[PBEsol] CsKIn₂F₆ (R3), +1.6% biaxial strain parallel to (101̄0) (remark: doubtful): direction-averaged hole mass m_h (harmonic mean) = 1.607 m0
[rev-vdW-DF2] Bi₂Sb₂STe₅ (R3m), [112̄0] axis strained by +2%, remaining dimensions unchanged (remark: doubtful: the gap is so narrow that the bands may be inverted): direction-averaged hole mass m_h (harmonic mean) = 0.206 m0
[r2SCAN+rVV10] NaInS2 (I-42d): direction-averaged hole mass m_h (harmonic mean) = 0.704 m0
[LDA] C₄H₅N₃O₂ (P1), +1% [010] uniaxial strain: direction-averaged hole mass m_h (harmonic mean) = 1.713 m0
[rev-vdW-DF2] BaIn2O4 (I4/mmm): direction-averaged hole mass m_h (harmonic mean) = 1.443 m0, Voigt–Reuss–Hill shear modulus = 47.11 GPa, isotropic Young's modulus in the Voigt–Reuss–Hill (VRH) scheme = 123.2 GPa, C11 = 174.4 GPa, C12 = 39.43 GPa
[HSE06] BeMnS₂ (I4̄2d), pressure: 1.5 GPa (remark: doubtful): direction-averaged hole mass m_h (harmonic mean) = 0.760 m0
[HLE16] Al₂TeO₆ (P3̄1m), +1.5% biaxial strain parallel to (112̄0) (remark: doubtful): direction-averaged hole mass m_h (harmonic mean) = 1.050 m0
[LDA] Na₅H₄F (R3̄m): direction-averaged hole mass m_h (harmonic mean) = 2.034 m0
[TASK] KSc₂NbO₆ (R3) (remark: doubtful): direction-averaged hole mass m_h (harmonic mean) = 2.152 m0
[PBEsol] common salt (R3m), +1.5% biaxial strain parallel to (112̄0) (remark: doubtful): direction-averaged hole mass m_h (harmonic mean) = 2.398 m0
[v2-sregTM] SOI₂ (P2₁/m) (remark: doubtful): direction-averaged hole mass m_h (harmonic mean) = 1.368 m0
[LDA] InAl₄P₂As₃ (Imm2): direction-averaged hole mass m_h (harmonic mean) = 0.370 m0
[PBEsol] Mg2AgAlTe4 (I-42m), -0.5% biaxial strain in the (100) plane: direction-averaged hole mass m_h (harmonic mean) = 0.374 m0, strain energy = 0.204 meV/atom, direction-averaged in-plane stress σ_ip (positive for tension) = -0.205 GPa
[rev-vdW-DF2] C₁₆H₄F₁₀N₄ (P1̄), pressure: 4 GPa (remark: doubtful): direction-averaged hole mass m_h (harmonic mean) = 2.219 m0
[r2SCAN] BaAgAlF6 (P312), at 1.5 GPa (remark: doubtful): direction-averaged hole mass m_h (harmonic mean) = 8.553 m0
[r2SCAN] BaPbSn₂O₆ (Pmm2), -4.5% biaxial strain in (010), no Poisson relaxation (remark: doubtful): direction-averaged hole mass m_h (harmonic mean) = 0.930 m0
[PBEsol] Sc2TaNbO8 (Pnc2), at 12 GPa (remark: doubtful): direction-averaged hole mass m_h (harmonic mean) = 0.864 m0
[r2SCAN] RbMg₄PAs₂ (P4/mmm): direction-averaged hole mass m_h (harmonic mean) = 0.744 m0, Voigt–Reuss–Hill shear modulus = 18.03 GPa, isotropic Young's modulus in the Voigt–Reuss–Hill (VRH) scheme = 45.22 GPa, C11 = 91.34 GPa, C12 = 14.06 GPa
[r2SCAN] Hg₂Mg₃S₄Se (R3m), [112̄0], [0001] shear strain component = +3%: direction-averaged hole mass m_h (harmonic mean) = 0.361 m0, strain energy = 1.058 meV/atom, stress in shear = 0.462 GPa
[GLLB-SC] rubidium dibromoiodate (R3̄m) (remark: doubtful): direction-averaged hole mass m_h (harmonic mean) = 2.455 m0
[rVV10] C₂H₆Hg (P2₁/c), pressure: 1 GPa (remark: doubtful): direction-averaged hole mass m_h (harmonic mean) = 1.893 m0
[v2-sregTM] ScAg3As2O8 (C2/m) (remark: doubtful): direction-averaged hole mass m_h (harmonic mean) = 3.687 m0
[PBEsol] CuBiW₂O₈ (P1), pressure: 10 GPa (remark: doubtful: the gap is so narrow that the bands may be inverted): direction-averaged hole mass m_h (harmonic mean) = 1.415 m0
[LDA] C9Fe3O9Te2 (P-1), at 1 GPa (remark: doubtful): direction-averaged hole mass m_h (harmonic mean) = 4.668 m0
[PBEsol] Au₂SnS₂Se (Cmc2₁): direction-averaged hole mass m_h (harmonic mean) = 0.996 m0, Voigt–Reuss–Hill shear modulus = 6.86 GPa, isotropic Young's modulus in the Voigt–Reuss–Hill (VRH) scheme = 17.91 GPa, Hill-averaged Poisson ratio = 0.306, longitudinal wave velocity of the polycrystalline aggregate = 1.862 km s⁻¹
[PBEsol+D3] indium gallium zinc oxide (R3m) (remark: doubtful): direction-averaged hole mass m_h (harmonic mean) = 1.089 m0
[r2SCAN] ScIn5B2N8 (P3m1): direction-averaged hole mass m_h (harmonic mean) = 0.348 m0
[rMS-RPBEl] C6H8Cl2N2Ni (P2/c) (remark: doubtful): direction-averaged hole mass m_h (harmonic mean) = 2.577 m0
[vdW-DF2] carbon dioxide (Pbcn) (remark: doubtful): direction-averaged hole mass m_h (harmonic mean) = 3.107 m0
[rSCAN] KNa2VSe4 (I-42m): direction-averaged hole mass m_h (harmonic mean) = 1.099 m0
[r2SCAN] Mg₂PbSnSe₄ (P2/m): direction-averaged hole mass m_h (harmonic mean) = 0.269 m0
[r2SCAN+rVV10] C₄H₁₀N₄O₂ (P1̄), pressure: 4 GPa: direction-averaged hole mass m_h (harmonic mean) = 5.436 m0